r2SCAN ΔSCF gives vanadium incorporated on the tin sublattice in rutile SnO₂ (charge +1, atom: Sn with 6 O at 2.03 to 2.15 Å, 3.2 Å from the defect) (remark: such values missed their lab check, which had only other elements) a ΔEB(Sn 3d) relative to the perfect crystal of 0.52 eV, a Sn 3d initial-state CLS vs. defect-free bulk of 0.62 eV and a final-state term of the Sn 3d CLS (referenced to the defect-free bulk) of -0.10 eV.

HSE06 ΔSCF on r2SCAN geometries gives a defect pair of carbon at a substitutional site and tin at a substitutional site (C(Si)–Sn(Si)) in diamond cubic Si (charge 0, atom: Sn with 1 C at 2.28 Å and 3 Si at 2.57 Å, part of the defect) (remark: such values missed their lab check, which had only other elements; one k-point can split like atoms by about 0.3 eV) a ΔEB(Sn 3d) relative to Sn_Si (q = 0) of 0.43 eV.

r2SCAN ΔSCF gives the oxygen vacancy (V(O)) in romarchite (SnO) (charge +2, atom: Sn with 3 O at 2.12 to 2.18 Å, 2.4 Å from the defect) (remark: such values missed their lab check, which had only other elements) a ΔEB(Sn 3d) relative to the perfect crystal of 0.35 eV, a Sn 3d initial-state CLS vs. defect-free bulk of 0.51 eV and a final-state term of the Sn 3d CLS (referenced to the defect-free bulk) of -0.16 eV.

PBEsol ΔSCF on r2SCAN geometries gives P on Si's site next to Sn on Si's site in α-quartz SiO2 in P3221 (charge +1, atom: Sn with 4 O at 1.90 to 1.98 Å, part of the defect) (remark: such values missed their lab check, which had only other elements) a ΔEB(Sn 3d) relative to Sn_Si (q = 0) of 1.20 eV.